Computed values

Within DFT (PBE), Cs3KRb2Cl3Br3 [Cmm2] (+3.6% biaxial strain in the (010) plane, other dimensions held) is found to have a ⟨d_NN⟩ of 3.583 Å, a shortest Rb nearest-neighbour distance of 3.559 Å and a maximum distance from Rb to its first-shell neighbors of 4.484 Å. Within PBE+D3(BJ), CuGaBr4 [P2/m] (on the lattice of CuGaCl4) is found to have a ⟨d_NN⟩ of 2.522 Å and a mean distance between the bromine site and the 3 closest atoms of 2.543 Å. Within DFT (PBEsol), rhenium nitride (Re3N) [P-6m2, hexagonal] (+3% biaxial (11-20) strain at constant perpendicular cell length) is found to have a ⟨d_NN⟩ of 2.326 Å, a shortest N nearest-neighbour distance of 2.186 Å and a maximum distance from N to its first-shell neighbors of 2.209 Å. niobium titanium nitride (Nb2TiN3) [I4/mmm, tetragonal] (cell parameters taken from Hf2TiN3) was studied in DFT (PBEsol), where its ⟨d_NN⟩ equals 2.179 Å and its mean distance between the niobium site and the 6 closest atoms equals 2.221 Å. Within DFT (PBE), Ti2P4Te [P-6m2, hexagonal] (cell parameters taken from Ti2P4Se) is found to have a ⟨d_NN⟩ of 2.364 Å and a mean distance between the tellurium site and the 3 closest atoms of 2.461 Å. A sheet of La2C2IBr was studied in DFT (PBE), where its ⟨d_NN⟩ equals 2.334 Å, its geometric thickness (center to center of the outermost atoms) equals 7.133 Å, its cell parameter a equals 4.135 Å, its lattice parameter b equals 7.591 Å and its mean radius of the first coordination shell around the lanthanum site equals 2.726 Å. Within DFT (PBE), AgLi intermetallic [Pm-3m, cubic] (cell parameters taken from AgMg) is found to have a ⟨d_NN⟩ of 2.886 Å and a mean distance between the lithium site and the 8 closest atoms of 2.886 Å. Within DFT (PBE), a sheet of W2MoTe2SSe3 (+1.5% biaxial strain in its plane) is found to have a ⟨d_NN⟩ of 2.554 Å, a geometric thickness (center to center of the outermost atoms) of 3.854 Å, a shortest Se nearest-neighbour distance of 2.548 Å and a maximum distance from Se to its first-shell neighbors of 2.571 Å. scandium indium aluminum nitride (ScInAlN3) [P3m1, trigonal] ([1-100]–[0001] shear strain: +1.8%) was studied in DFT (PBE), where its ⟨d_NN⟩ equals 2.175 Å, its shortest In nearest-neighbour distance equals 2.269 Å and its maximum distance from In to its first-shell neighbors equals 2.345 Å. Within DFT (PBEsol), yttrium vanadium boride (YVB4) [Pmmm, orthorhombic] (cell parameters taken from YNbB4) is found to have a ⟨d_NN⟩ of 2.008 Å and a mean distance between the vanadium site and the 12 closest atoms of 2.493 Å. lanthanum scandium manganese oxide (LaScMn2O6) [P-3m1, trigonal] (cell parameters taken from LuScMn2O6) was studied in DFT (PBEsol), where its ⟨d_NN⟩ equals 1.928 Å and its mean distance between the lanthanum site and the 6 closest atoms equals 2.288 Å. Within DFT (PBEsol), copper germanide (Cu3Ge) [P-6m2, hexagonal] (+1.5% biaxial (0001) strain at constant perpendicular cell length) is found to have a ⟨d_NN⟩ of 2.561 Å, a shortest Cu nearest-neighbour distance of 2.536 Å and a maximum distance from Cu to its first-shell neighbors of 2.731 Å.